First-principles data

Formula, Symmetry, System, Functional, Result
MnCoPt6, P4mm, +1.5% axial strain in the [100] direction, PET-OMat-S (machine-learned potential), "energy relative to the unstrained cell 1.417 meV/atom; uniaxial stress, positive in tension 2.081 GPa"
ordered K0.5Li0.5Te, P63/mmc, under 1.5 GPa, r2SCAN, lowest optical phonon at the zone centre (negative if imaginary) -40.89 cm⁻¹
ZrGe4SiN8, C2/m, -, PBEsol, calculated band gap 0.69 eV
InSbSe3, R3m, "biaxial ε∥ = +0.75%, (0001) plane", rVV10, volume 27.5 Å³ per atom